Formula & Space group & Theory & Result \\
\hline
Al10Fe2Y & Cmcm, No. 63 & r²SCAN & lowest optical vibration 107 cm⁻¹; highest vibration at Γ, without the longitudinal shift 433 cm⁻¹; root-mean-square frequency of the vibrations 270 cm⁻¹ \\
cubic PbCsBr3 & Pm-3m, No. 221 & r2SCAN+rVV10 & lowest optical vibration 17 cm⁻¹; highest vibration at Γ, with the longitudinal shift 168 cm⁻¹ \\